Simulation summary

Within vdW-DF3-opt2, HgTeSe2 (C2/m) is found to have a formation energy of -0.08 eV per atom.
Sn2AuCuCa (P1) was studied in PBEsol, where its formation energy equals -0.43 eV per atom.